compound & space group & theory & result \\
\hline
KRb5Cl6 & #12 & HSE06 & calculated band gap 6.4 eV \\
triclinic CoSiF$_6$·6H$_2$O & No. 2 & r2SCAN+U+rVV10 & gap slope with pressure -16.9 meV/GPa; calculated gap slope with log volume 0.31 eV; calculated least direct gap slope with log volume 0.29 eV; log moment slope with log volume 0.00; hydrostatic bulk modulus 18.3 GPa \\
tetragonal ordered Hf$_{0.5}$Ti$_{0.5}$Au$_2$ & No. 123 & r2SCAN & colour CIELAB (L*) 76; colour CIELAB (a*) -2; colour CIELAB (b*) 2; colour CIELAB (C*) 3 \\
monoclinic CuSr$_3$Ge$_3$ & No. 12 & r2SCAN & plasma frequency 2.18 eV; rms Fermi velocity 3.86 ×10⁵ m/s; resistivity times mean free path 43.9 ×10⁻¹⁶ Ω m²; lowest plasma frequency 1.05 eV; highest plasma frequency 3.17 eV; resistivity times mean free path along best axis 24.1 ×10⁻¹⁶ Ω m² \\
TaRu2Be & Fm-3m & r2SCAN & reflectance (450 nm) 47 %; reflectance (550 nm) 50 %; reflectance (633 nm) 48 %; reflectance (650 nm) 47 % \\
triclinic C$_9$H$_{10}$N$_4$S$_2$ & No. 2 & r2SCAN+rVV10 & electron effective mass 3.50 electron masses \\
orthorhombic Nb$_4$InTe$_8$ & No. 44 & r2SCAN+rVV10 & mean Bader basin volume (In) 23.3 Å³; mean Bader basin volume (Nb) 16.3 Å³; mean Bader basin volume (Te) 34.4 Å³ \\
monoclinic Cr$_2$AlNaO$_8$ & No. 12 & r2SCAN & hole mass (along b) 1.2 m_e; hole mass (at 19° from [10−1]) 2.0 m_e; hole mass (at 7° from [101]) 24 m_e \\
orthorhombic CmSeCl & No. 62 & r2SCAN & calculated band gap 1.8 eV \\
triclinic Pt$_7$Rh$_4$Mo & No. 2 & r2SCAN & states at Fermi level with spin-orbit coupling 1.26 per eV per atom \\
tetragonal Al$_3$ZnY & No. 107 & r2SCAN & absorption of a small sphere in water (400 to 700 nm) 10 μm²/μm³; absorption of a small sphere in water (700 to 1350 nm) 4.3 μm²/μm³ \\
LaAuN & P4/nmm & r2SCAN & electrons per atom (filled shells, N 2p) 3.9; band centre from the Fermi level (filled shells, N 2p) -1.87 eV \\
cubic SnNiCoTi & No. 216 & r2SCAN & absorption of a small sphere in water (400 to 700 nm) 9.9 μm²/μm³; absorption of a small sphere in water (700 to 1350 nm) 5.9 μm²/μm³ \\
triclinic C$_9$H$_{11}$FN$_6$O$_2$ & No. 2 & r2SCAN+rVV10 & calculated band gap 3.4 eV \\
tetragonal AlFeLiF$_6$ & No. 102 & HSE06 & calculated band gap 4.4 eV \\
orthorhombic AlZn$_5$Rh$_6$ & No. 65 & r2SCAN & nearest neighbours (Rh–Al) 2.56 Å; nearest neighbours (Rh–Zn) 2.57 Å \\